{"formula": "Sr3La2O5Te", "sg": "P4/mmm", "xc": "M11-L", "hole effective mass (harmonic mean over directions) [m0]": 1.139, "median photon energy hν for optical transitions [eV]": 6.246}
{"formula": "K2CaZn2Te4", "sg": "C2/m", "xc": "DFT (r2SCAN)", "remark": "doubtful", "hole effective mass (harmonic mean over directions) [m0]": 0.583}
{"formula": "titanium orthosilicate (TiSiO4)", "sg": "I-4", "xc": "DFT-PBEsol", "remark": "doubtful", "hole effective mass (harmonic mean over directions) [m0]": 1.632}
{"formula": "ordered Ba0.5Sr0.5PbO2", "sg": "Cmmm", "xc": "DFT (r2SCAN)", "remark": "doubtful", "hole effective mass (harmonic mean over directions) [m0]": 0.180}
{"formula": "ordered MgSe0.2Te0.8", "sg": "I-4m2", "xc": "DFT (r2SCAN)", "hole effective mass (harmonic mean over directions) [m0]": 0.538}
{"formula": "ScGe2TaO6", "sg": "Amm2", "xc": "DFT (r2SCAN)", "hole effective mass (harmonic mean over directions) [m0]": 0.852}
{"formula": "Rb3K3Te2SSe3", "sg": "R3", "xc": "r2SCAN+D3(BJ)-ATM", "hole effective mass (harmonic mean over directions) [m0]": 1.787, "maximum zone-centre phonon frequency ω_max of the modelled cell [1/cm]": 349.8, "energy of mixing ΔE_mix (reference states: RbKTeSe and RbKSSe, both in space group P3m1) [meV/atom]": 7.346}
{"formula": "YAgSe2", "sg": "P-3m1", "xc": "EV93", "hole effective mass (harmonic mean over directions) [m0]": 0.362}